DFT results

LAK on r2SCAN geometries gives an In atom (bonded to 6 O at 2.07 to 2.60 Å) in amorphous indium gallium zinc oxide with an atomic ratio of In:Ga:Zn = 2:2:1 (no defects, quench #3) (remark: such values missed their lab check, which had only other elements; a learned potential made the glass) a ¹¹⁵In quadrupolar coupling constant C_Q of -162 MHz.
RPBE + dilute-defect thermodynamics predicts that a vanadium vacancy defect in VSi$_{2}$ (vanadium disilicide) in No. 180 (remark: not checked against measurements) has an effective defect formation energy in the stoichiometric compound at low temperature of 1.95 eV.
ωB97M-V//ωB97X-D3(BJ) predicts that gaseous AlCl2(NC4H8) (name: dichloro(pyrrolidino)aluminium) has an energy change on structural relaxation of the cation after vertical ionization of -0.60 eV.
HSE06-D3(BJ)//r2SCAN+rVV10 predicts that the reaction O-H* + RuO4 → O-RuO3(OH)* at a full inhibitor layer of 1,2,4-triazole (bound by triazole + OH* → C2H2N3* + H2O; 3.4 per nm²) on a-SiO$_{2}$ with a surface OH coverage of 4.1 per nm² (surface cell area 1.45 nm²) (remark: not checked against measurements; an unconfirmed saddle; its electronic state is in doubt; one patch of a glass that a learned potential made; the slab has a lower form) has a ΔE$_{TS}$ (vs. separated reactants) of 1.56 eV, a reaction barrier from the adsorbed state of 2.07 eV and a change in transition-state energy due to the inhibitor (inhibited − uninhibited, most favorable site on each) of 0.76 eV.